Simulation summary

- ZrAlSb2 (#38): r2SCAN meta-GGA lattice constant a 4.134 Å, lattice constant b 3.950 Å, lattice constant c 11.27 Å, density 6.530 g/cm³, mean distance to the nearest neighbour 2.792 Å
- 4H-carborundum, at 7.5 GPa: r2SCAN meta-GGA lattice constant a 3.045 Å, lattice constant c 9.969 Å, density 3.326 g/cm³, mean distance to the nearest neighbour 1.865 Å, shortest distance from Si to its first shell of neighbours 1.863 Å, longest distance from Si to its first shell of neighbours 1.874 Å [experiment: SiC (4H, P63mc) at ambient pressure: a = 3.08 Å (may contain about 1 at% Al, X-ray diffraction), density = 3.22 g/cm³ (298 K, from lattice parameters)]
- InSiTe2S (#5), at 0.5 GPa: r2SCAN+D3(BJ) lattice constant a 6.801 Å, lattice constant b 11.67 Å, lattice constant c 7.002 Å, density 5.145 g/cm³, mean distance to the nearest neighbour 2.403 Å, shortest distance from Te to its first shell of neighbours 2.509 Å
- Sc2AlF9 (#164), -1.6% (0001) biaxial strain: r2SCAN meta-GGA lattice constant a 5.397 Å, lattice constant c 6.887 Å, density 2.752 g/cm³, mean distance to the nearest neighbour 1.882 Å, shortest distance from F to its first shell of neighbours 1.801 Å, longest distance from F to its first shell of neighbours 2.012 Å
- Sn2Ge2SSe3 (R3m), -0.75% uniaxial strain along [11-20]: r2SCAN meta-GGA lattice constant a 4.017 Å, lattice constant c 43.75 Å, density 5.336 g/cm³, mean distance to the nearest neighbour 2.695 Å, shortest distance from Sn to its first shell of neighbours 2.692 Å, longest distance from Sn to its first shell of neighbours 3.349 Å
- CaCu2SiSe4 (#121): r2SCAN meta-GGA lattice constant a 6.155 Å, lattice constant c 9.750 Å, density 4.596 g/cm³, mean distance to the nearest neighbour 2.397 Å
- Na2SnTeO6 (#146): r2SCAN meta-GGA lattice constant a 5.342 Å, lattice constant c 15.80 Å, density 4.956 g/cm³, mean distance to the nearest neighbour 2.026 Å, shortest distance from Te to its first shell of neighbours 1.929 Å, longest distance from Te to its first shell of neighbours 1.957 Å
- Ga3AlP4 (P-4m2), -0.75% biaxial strain in the (001) plane: r2SCAN meta-GGA lattice constant a 3.832 Å, lattice constant c 10.97 Å, density 3.712 g/cm³, mean distance to the nearest neighbour 2.355 Å, shortest distance from P to its first shell of neighbours 2.354 Å, longest distance from P to its first shell of neighbours 2.358 Å
- B5N2P2As (#119), at 5 GPa: r2SCAN meta-GGA lattice constant a 2.983 Å, lattice constant c 21.16 Å, density 3.861 g/cm³, mean distance to the nearest neighbour 1.789 Å, shortest distance from B to its first shell of neighbours 1.710 Å, longest distance from B to its first shell of neighbours 1.898 Å
- As2SSe2 (#166), +1.5% (0001) biaxial strain: r2SCAN+D3(BJ) lattice constant a 3.765 Å, lattice constant c 27.34 Å, density 5.044 g/cm³, mean distance to the nearest neighbour 2.634 Å, shortest distance from Se to its first shell of neighbours 2.615 Å, longest distance from Se to its first shell of neighbours 2.615 Å
- V2Ru5Ir (#38): r2SCAN meta-GGA lattice constant a 4.240 Å, lattice constant b 5.414 Å, lattice constant c 9.402 Å, density 12.30 g/cm³, mean distance to the nearest neighbour 2.618 Å
- LaYO2Se (#107): r2SCAN meta-GGA lattice constant a 3.920 Å, lattice constant c 12.47 Å, density 5.873 g/cm³, mean distance to the nearest neighbour 2.485 Å, mean distance from Se to its 22 nearest neighbours 3.672 Å
- Sc6Al2CN (#225), -1.2% [111] uniaxial strain: r2SCAN meta-GGA lattice constant a 8.881 Å, density 3.317 g/cm³, mean distance to the nearest neighbour 2.396 Å, shortest distance from Sc to its first shell of neighbours 2.212 Å, longest distance from Sc to its first shell of neighbours 2.228 Å, mean transverse strain 0.217 %
- TlTeH (P-1), +0.8% biaxial strain in the (100) plane: rVV10 lattice constant a 4.555 Å, lattice constant b 4.593 Å, lattice constant c 9.994 Å, density 6.124 g/cm³, mean distance to the nearest neighbour 2.221 Å, shortest distance from H to its first shell of neighbours 0.753 Å
- HfSiO4 (I41/amd), +1.5% uniaxial strain along [001]: HSE06 hybrid DFT lattice constant a 6.561 Å, lattice constant c 6.049 Å, density 6.902 g/cm³, mean distance to the nearest neighbour 1.708 Å, shortest distance from Si to its first shell of neighbours 1.626 Å, longest distance from Si to its first shell of neighbours 1.626 Å [experiment: unstrained HfSiO4 (hafnon, I41/amd): a = 6.573, c = 5.964 Å; unstrained HfSiO4 (hafnon, zircon type, I41/amd): density = 7 g/cm³]
- Ba2LaTaO6 (C2/m): HSE06 hybrid DFT lattice constant a 10.51 Å, lattice constant b 6.085 Å, lattice constant c 6.148 Å, density 7.133 g/cm³, mean distance to the nearest neighbour 2.175 Å, β of the conventional cell 125.1 °
- Al2BiSbTe4 (P2/m), at 2 GPa: r2SCAN meta-GGA lattice constant a 6.998 Å, lattice constant b 4.035 Å, lattice constant c 8.020 Å, density 6.859 g/cm³, mean distance to the nearest neighbour 2.928 Å, shortest distance from Bi to its first shell of neighbours 3.219 Å
- CsHHfF6 (#1): DFT (PBEsol) (remark: doubtful) lattice constant a 5.133 Å, lattice constant b 5.516 Å
- ZrPd2Au (#139), at 10 GPa: r2SCAN meta-GGA lattice constant a 3.996 Å, lattice constant c 7.970 Å, density 13.08 g/cm³, mean distance to the nearest neighbour 2.821 Å, shortest distance from Pd to its first shell of neighbours 2.821 Å, longest distance from Pd to its first shell of neighbours 2.825 Å
- MgMoSe4 (#15), -1.5% (010) biaxial strain: r2SCAN+rVV10 lattice constant a 7.311 Å, lattice constant b 15.77 Å, lattice constant c 6.134 Å, density 4.992 g/cm³, mean distance to the nearest neighbour 2.435 Å, shortest distance from Mo to its first shell of neighbours 2.303 Å
- IrPdGeSi (#31): r2SCAN meta-GGA lattice constant a 3.560 Å, lattice constant b 5.538 Å, lattice constant c 6.135 Å, density 10.96 g/cm³, mean distance to the nearest neighbour 2.421 Å
- InGaNAs (R3m), -1% biaxial strain in the (0001) plane: r2SCAN meta-GGA lattice constant a 3.701 Å, lattice constant c 38.02 Å, density 6.041 g/cm³, mean distance to the nearest neighbour 2.189 Å, shortest distance from In to its first shell of neighbours 2.145 Å, longest distance from In to its first shell of neighbours 2.224 Å
- V4CP2N (#164): r2SCAN meta-GGA lattice constant a 3.061 Å, lattice constant c 10.81 Å, density 5.522 g/cm³, mean distance to the nearest neighbour 2.143 Å
- ordered Hf0.5Zr0.5V5 (#12), +0.8% (001) biaxial strain: r2SCAN meta-GGA lattice constant a 9.059 Å, lattice constant b 6.216 Å, lattice constant c 6.731 Å, density 7.251 g/cm³, mean distance to the nearest neighbour 2.514 Å, shortest distance from Zr to its first shell of neighbours 2.747 Å